Calculated properties

Q: What does HSE06 on r2SCAN geometries give for an O atom (bonded to 3 In at 2.06 to 2.35 Å) in amorphous In2O3 (defect-free, quenched sample 5) (remark: such values missed their lab check; a learned potential made the glass)?
A: The ¹⁷O C_Q is 5.16 MHz.